DFT results

| Formula | Space group | System | Theory | N(E) within ~0.4 eV of EF [states/eV per atom] | Electron spin polarization in an energy window around EF [%] | Highest spin moment of any atom [μ_B] |
|---|---|---|---|---|---|---|
| VPt3Se4Te4 | P3m1 | spins ferromagnetic | vdW-DF2 | 0.450 | 39.06 | 1.809 |